(010)-oriented MoCS surface [No. 36], 15.1 Å film | PBEsol | work function 4.89 eV
V9W [P21/m], (010) surface, 8.4 Å film | r2SCAN | work function 4.88 eV
coesite (silica) [No. 15], Se(O) defect (site 2 of 5), 1 in 16 | WC | calculated largest gap near E_F 3.775 eV | calculated ε(lowest unoccupied) − ε(highest occupied) 3.775 eV [experiment: undoped SiO2 (phase not stated): band gap 9.0 eV (300 K)]
Sc6Ag5Bi [C2/m], Lu substituting for Sc (next to 6 Ag, 2 Bi and 6 Sc), 1 in 12 | r2SCAN+SOC (remark: doubtful: it includes the strain energy of another functional's geometry) | substitution energy E_sub 0.00 eV
HfZr₃Se₄Te₄ [No. 8], Sb(Te) defect (site 4 of 4), 25% Sb | rVV10 | D(E) averaged from about 0.4 eV below to about 0.4 eV above E_F 0.369 states/eV per atom
RaGa2Br6 [R3], sheet, 2 layers | r2SCAN+D3(BJ)+SOC | m_e* 1.03 m_e
SrRu2O6 [P-31m], (10-11) surface, 6.8 Å film | r2SCAN | surface energy γ 0.65 J/m²
BaP3 [P21/c], K substituting for Ba, 1 in 8 | HSE06 | calculated largest gap near E_F 1.751 eV | calculated ε(lowest unoccupied) − ε(highest occupied) 0.000 eV